Task: estimate the PBEsol ΔSCF on r²SCAN+rVV10 geometries result for a surface O atom (bonded to H and Zr; accepting an H bond from N; 0.8 Å above the adsorbate-free surface's top heavy atom) beside intact adsorbed aniline on hydroxylated m-ZrO2(-111) slab with 4.5 bridge-bonded OH per nm² of surface (θ = 0.75 nm⁻²) (remark: its lab check passed, but had no case like this; a bond of the surface opens).
Answer: O 1s BE (vs. E_vac of the adsorbate-free surface, one-point calibration to experiment) 535.33 eV and oxygen 1s core-electron binding energy shift (ΔCEBE) from the same level in the substrate 0.50 eV

Task: estimate the LAK on r²SCAN geometries result for a Zn atom (bonded to 4 O; 3.11 Å from the defect) at an O vacancy holding two H (charge 0; as two H on metals; the missing O was bonded to 1 In and 3 Zn; nearest metals Zn at 2.1 Å, Zn at 2.1 Å, Zn at 2.3 Å, In at 2.3 Å and Zn at 3.2 Å) in amorphous In-Zn mixed oxide with a molar In-to-Zn ratio of 1:3 (remark: such values missed their lab check; a learned potential made the glass).
Answer: ⁶⁷Zn NMR quadrupolar coupling parameter C_Q 40.4 MHz

Task: estimate the B2GP-PLYP-D3(BJ)//ωB97X-D3(BJ) result for the gas-phase dissociation Mo(acac) → Mo + acac (acac: acetylacetonato) (remark: not checked against measurements; a ground state's spin is unsure).
Answer: 0 K bond dissociation energy 3.30 eV

Q: What does a collision-limit estimate on r²SCAN-D4//PBE0-D3(BJ) give for the gas-phase reaction GeMe3(Me-amd) → GeMe3 + Me-amd (Me-amd: N,N'-dimethylacetamidinato) (remark: not checked against measurements)?
A: The upper-bound log10 k(p→∞) at 200 °C, with k in s⁻¹ is -13.1, the upper-bound log10 k(p→∞) at 300 °C, with k in s⁻¹ is -7.3 and the upper-bound log10 k(p→∞) at 400 °C, with k in s⁻¹ is -3.2.